hydrogen interstitial near the heterointerface of an amorphous Al2O3 film on amorphous SiO2, 4.9 Å into the amorphous Al2O3 from interface 2, bonded to 1 O at charge +1, bonded to 2 Al at charge -1 by TASK (remark: one site in one model; shallow levels aren't counted; includes a wider rearrangement of the stack) → stable charge with the Fermi level at the VBM of amorphous Al2O3 1 e, stable charge with the Fermi level at the CBM of amorphous Al2O3 -1 e